[r2SCAN] amorphous In2O3, O atom (bonded to 5 In at 2.25 to 2.44 Å), defect-free, quenched sample 3 (remark: such values missed their lab check; a learned potential made the glass): ¹⁷O quadrupolar coupling constant C_Q = 2.70 MHz, EFG asymmetry parameter η = 0.55
[HSE06] α-quartz SiO₂ (space group No. 154), Ag at the Si position, charge 0, spin 1/2, about C2 symmetry, nucleus: O with 1 Si at 1.65 Å and 1 Ag at 2.05 Å, with the most spin, mean of 2 alike (remark: HSE06, which gave the structure, may spread the hole too far): oxygen-17 hyperfine interaction tensor eigenvalue closest to zero = 64.0 MHz, principal component of A(¹⁷O) with the second-largest magnitude = 72.4 MHz, largest-magnitude principal value of the ¹⁷O hyperfine tensor = -162 MHz, core-polarisation term of the isotropic ¹⁷O HFCC = 63.2 MHz
[LAK on r2SCAN geometries] amorphous In-Ga-Zn oxide (In:Ga:Zn = 1:1:4), O atom (bonded to 1 In and 3 Zn; 3.11 Å from the defect) at an O vacancy holding one H (charge -1; as H on metal; the missing O was bonded to 4 Zn; nearest metals Zn at 1.9 Å, Zn at 2.1 Å, Zn at 2.1 Å, Zn at 2.8 Å and Zn at 3.0 Å) (remark: such values missed their lab check; a learned potential made the glass; it may ionize in a larger cell; metals trap two of the electrons, and in HSE06 such forms are almost never as stable as charge +1; the sign means little, as η is near 1): ¹⁷O quadrupolar coupling constant C_Q = 1.82 MHz
[harmonic transition-state theory on r2SCAN+rVV10//rev-vdW-DF2] the reaction Al(CH2CHCH2)(C2H5)* → Al(C2H5)* + CH2CHCH2* on Al/Ni-terminated NiAl(110) (remark: the same calculation in rev-vdW-DF2 missed its lab check on barriers; no saddle was found on the path): log10 of the forward rate constant in s⁻¹ at 200 °C = 12.0, log10 of the forward rate constant in s⁻¹ at 300 °C = 12.2, log10 of the forward rate constant in s⁻¹ at 400 °C = 12.3, log10 of the site-normalized backward rate constant in s⁻¹ at unit coverages, 300 °C = 11.7
[PBEsol ΔSCF on r2SCAN+rVV10 geometries] Ru(0001)-p(2×2)-O (θ = 1/4, hcp sites), surface O atom (bonded to 3 Ru, and to Hf of the adsorbate; 0.1 Å above the adsorbate-free surface's top heavy atom) beside intact adsorbed Hf(OMe)4, coverage 0.99 per nm² (remark: its lab check passed, but had no case like this): binding energy of the O 1s photoemission line (zero at the Fermi level, calibrated using one measured line) = 530.77 eV
[transition-state theory on optB88-vdW//r2SCAN+rVV10] non-crystalline InGaZnO₄ with 6.9 surface OH groups per square nanometer, reaction O-H* + Hf(NMe2)4 → O-Hf(NMe2)3* + HNMe2 (Hf(NMe2)4 = tetrakis(dimethylamido)hafnium), 1.16 nm² cell, gas at 10 Pa (remark: not checked against measurements; a lower, reacted state exists; one patch of a glass that a learned potential made; the slab has a lower form): activation energy from the local Arrhenius slope for gaseous product desorption at 250 °C = 0.84 eV, log10 of the desorption rate constant of the gaseous product in s⁻¹ at 250 °C = 10.6
[RPBE//r2SCAN+rVV10] clean Si(001)-2×1, reaction SbH3(g) → SbH2* + H* (dissociative adsorption) at neighbouring atoms of two dimers in one row (bare Si and bare Si), 2.36 nm² cell (remark: not checked against measurements): reactant adsorption energy (negative if bound) = -0.21 eV
[LDA] Ca and Zr co-doped wurtzite GaN (4.17% and 4.17% of cation sites, respectively), stress-free, one quasi-random Ga44Ca2Zr2N48 cell, uniform polarization reversal through the layered hexagonal structure (remark: the same calculation in r2SCAN+rVV10 missed its lab check; real films switch at far lower fields): intrinsic E_c from the steepest slope of the path (forward) = 35.7 MV/cm, E_c (intrinsic, max. path slope, backward) = 34.5 MV/cm
[HSE06 ΔSCF on r2SCAN+rVV10 geometries] hydroxylated monoclinic HfO2(-111), with 2.3 terminal OH and 2.3 bridging OH per nm², O atom (in C9H21HfO3; bonded to C and Hf, and to Hf of the surface; one of 2 alike) of the adsorbed product of the step O-H* + Hf(OiPr)4 → O-Hf(OiPr)3* + iPrOH, coverage 0.76 per nm² (remark: not checked against measurements; the product may have lower forms): core-level O 1s binding-energy shift (relative to O bonded to C and Hf in gaseous Hf(OiPr)4) = 0.26 eV
[r2SCAN+rVV10] bare GaN(000-1)-2×2 surface with Ga adatoms, reaction In(CH3)3(g) → In(CH3)2* + CH3* (dissociative adsorption; In(CH3)2 goes to the N rest atom and CH3 to the Ga adatom) at an adatom and the nearest rest atom (bare Ga and bare N), 1.05 nm² cell: ΔE_ZPE of adsorption, prior to reaction = -0.01 eV, zero-point correction to ΔE_rxn, from the separated reactants to the product = 0.03 eV
[harmonic transition-state theory on rev-vdW-DF2] the reaction Mo(CH2CHCH2)Cp(CO)2* → Mo(CH2CHCH)Cp(CO)2* + H* on Mo(110) precovered with 4.6 H per nm², 1.75 nm² cell (remark: this method missed its lab check on clean surfaces' barriers; a bond is so stretched that an adsorbate may be little more than its pieces; an adsorbed state may be short-lived; may be too fast, as any rise to the separated fragments isn't counted): log10 of the forward rate constant in s⁻¹ at 200 °C = 8.3, log10 of the forward rate constant in s⁻¹ at 300 °C = 9.2, log10 of the forward rate constant in s⁻¹ at 400 °C = 9.8
[ωB97M-V//ωB97X-D3(BJ)] F atom elimination from gaseous CF₃OCF=CF₂ upon electron capture to leave the CF₃OCFCF⁻ anion, parent molecule: perfluoro(methyl vinyl ether) (remark: not checked against measurements): thermochemical onset at 0 K = 2.79 eV